Computed values

formula	space group	system	method	remark	result	expt.
HfZr2S2Se4	#156	(0001) in-plane biaxial strain of +1.5%	rVV10	without LO-TO splitting	maximum zone-center phonon frequency (no LO-TO splitting) 293 cm⁻¹	-
BaAgBiSeS2	#6	-	HISS	-	CBM effective mass 0.35 m₀	-
Al3PBi2	#156	-	AM05	-	atomic volume 27.9 Å³ per atom	-
BaMg6Al2	#123	-	DFT-HSE06	-	E_form -0.10 eV/atom	-
VCu2Al	#225	-	rSCAN	-	DOS within ~0.2 eV of E_F 0.794 states/eV per atom; average electron speed at the Fermi level 2.562 10⁵ m/s; spin polarization ratio near the Fermi energy 48.83 %; largest on-site spin moment 1.945 Bohr magnetons	-
Mo4AlGeC2	P-6m2	-	DFT (LDA)	-	DOS within ~0.2 eV of E_F 0.549 states/eV per atom	-
Cs2SnCl2I2	#139	(100) in-plane biaxial strain of +0.8%	DFT (LDA)	-	calculated smallest direct gap 1.133 eV	unstrained Cs2SnCl2I2 (I4/mmm): optical gap 2.62 eV (powder, diffuse reflectance)
In4N2S2Se	#12	-	DFT-r2SCAN	-	atomic volume 20.1 Å³ per atom	-
BeCa2O3	#44	-	MACE-MPA-0 (machine-learned potential)	doubtful	E_form -2.71 eV/atom	-
CaAgSb	#216	-	DFT-r2SCAN	-	calculated smallest direct gap 0.609 eV	-
RbMg2BO3Br2	#155	-	SevenNet-l3i5 (machine-learned potential)	-	atomic volume 25.3 Å³ per atom	-
Al2NP	#8	-	DFT-PBEsol	-	Hill shear modulus 66.73 GPa; Hill-averaged Young's modulus 170.1 GPa; Voigt-Reuss-Hill Poisson ratio ν_VRH 0.275; Vickers hardness H_V from an empirical formula 10.08 GPa; longitudinal sound speed in the polycrystalline material 8.760 km s⁻¹; aggregate shear-wave velocity V_S 4.882 km s⁻¹	-
Zn2Ga2O5	#160	(10-10) in-plane biaxial strain of +1.5%	DFT-PBEsol	-	atomic volume 11.1 Å³ per atom	-
Zr2NbVN4	#25	-	DFT-HSE06	-	DOS within ~0.2 eV of E_F 0.299 states/eV per atom	-
RhCu2Al	#99	-	SCAN+rVV10	-	calculated energy band gap 0.00 eV	-
Ti6IrPd	#139	-	DFT-PBEsol	without LO-TO splitting	maximum zone-center phonon frequency (no LO-TO splitting) 286 cm⁻¹	-
LiZnPO4	#82	-	DFT-PBEsol	-	E_form -2.19 eV/atom	-
Si3GeTe4I4	P1	-1.5% biaxial strain in the (010) plane	r²SCAN+D3(BJ)	-	strain energy per atom 1.467 meV/atom; mean in-plane stress σ_∥ (positive = tensile) -0.449 GPa	-
Zr2Te	#164	-	DFT-HSE06	-	DOS within ~0.2 eV of E_F 0.292 states/eV per atom; average electron speed at the Fermi level 2.219 10⁵ m/s	-
GaAl3AsSb3	#38	at 1 GPa	DFT-HSE06	-	atomic volume 27.2 Å³ per atom	-
Mg4CuAl	#97	-	DFT-HSE06	-	E_form -0.05 eV/atom	-
L12 Pd3Sn	-	(111) in-plane biaxial strain of -1.5%	DFT-PBEsol	-	calculated energy band gap 0.00 eV	-
RbNaMgO2	C2/c	at 5 GPa	r²SCAN+D3(BJ)	-	average high-frequency dielectric constant 2.849; n_∞ (orientational average) 1.688	-
BaSr3Cu4Sb4	C2/m	-	PET-OMat-S (machine-learned potential)	-	E_form -0.68 eV/atom	-